With r2SCAN meta-GGA, we obtain for Hf15B3C2N10 [C2/m] (close pair) a shortest distance between the two C atoms of 3.243 Å. Calculations on Al₂Mo₂B₇C [Fmm2] (close pair) with r2SCAN meta-GGA yield a shortest distance between the two C atoms of 1.619 Å. With r2SCAN meta-GGA, we obtain for Sc4B7C [P6/mmm] (far pair) a shortest distance between the two C atoms of 3.566 Å.